Within DFT (PBEsol), the neutral tellurium vacancy (V<sub>Te</sub>) (site 3 of 4) in MgHg<sub>4</sub>SeTe<sub>4</sub> (Imm2, orthorhombic) (vs. pure elements, 30 atoms/cell) is found to have a formation energy of 1.76 eV.

Hg substituting for Al (next to 6 Al, 3 Ta and 3 Ti) in Ti3Ta2Al2C3 (R3m) (1 in 8) was studied in r2SCAN+SOC (remark: doubtful: it includes the strain energy of another functional's geometry), where its substitution energy equals 0.75 eV.

TaCoAl<sub>5</sub> (P4/mmm, tetragonal) was studied in HSE12s, where its density of states within about 0.4 eV of the Fermi level equals 0.374 states/eV per atom.

A titanium substitutional on vanadium (Ti<sub>V</sub>) (site 4 of 4) in V<sub>15</sub>Rh (Pm-3m, cubic) (1-in-30 replacement) was studied in r2SCAN meta-GGA, where its substitution energy equals 0.27 eV.

Within TASK, RbKNaSb(110) surface (F-43m, cubic) (5.8 Å slab) is found to have an electron affinity of 0.41 eV.

Within DFT (PBEsol), K<sub>2</sub>AgCoH<sub>6</sub>(11-20) surface (P-3m1, trigonal) (11.2 Å slab) is found to have a surface energy of 0.34 J/m².

La<sub>2</sub>Ni<sub>2</sub>Ga(100) surface (Cmmm, orthorhombic) (5.9 Å slab) was studied in HSE06 hybrid DFT, where its work function equals 3.26 eV.

BaZn<sub>2</sub>InSn (P4/nmm, tetragonal) was studied in HISS, where its density of states within about 0.2 eV of the Fermi level equals 0.275 states/eV per atom.

GdYPd6In (P3m1) was studied in HSE06 hybrid DFT, where its formation energy equals -0.89 eV per atom.

Within r2SCAN+rVV10, V<sub>4</sub>InGaC<sub>2</sub>(11-20) surface (P-6m2, hexagonal) (4.4 Å slab) (remark: doubtful) is found to have a density of states within about 0.2 eV of the Fermi level of 0.417 states/eV per atom.

Within BEEF-vdW, a neutral copper-on-tantalum antisite (Cu<sub>Ta</sub>) in TaCu<sub>4</sub>Zn<sub>5</sub> (P4/mmm, tetragonal) (vs. pure elements, 40 atoms/cell) (remark: doubtful: it includes the strain energy of another functional's geometry) is found to have a formation energy of 0.29 eV.

The neutral ruthenium vacancy (V<sub>Ru</sub>) (site 2 of 3) in Ru<sub>5</sub>CoAl<sub>6</sub> (P4/mmm, tetragonal) (vs. pure elements, 24 atoms/cell) was studied in PET-OMat-S (machine-learned potential), where its formation energy equals 1.25 eV.

Ba<sub>2</sub>GeNAs(010) surface (P2<sub>1</sub>/m, monoclinic) (6.3 Å slab) was studied in HSE06 hybrid DFT, where its surface energy equals 0.42 J/m².

Within rVV10, Pd<sub>3</sub>V<sub>2</sub>S<sub>8</sub> (P-3m1, trigonal) is found to have an elastic constant C13 of 15.05 GPa, an elastic constant C33 of 23.76 GPa, an elastic constant C44 of 10.73 GPa and a Poisson's ratio (Hill average) of 0.312.

Within rVV10, Mg2SeI2 (P-3m1) is found to have a computed smallest direct gap of 2.626 eV.

P2Se (P21/m) was studied in HSE06+D3(BJ), where its computed widest gap near the Fermi level equals 0.541 eV and its computed gap between filled and empty levels equals 0.541 eV.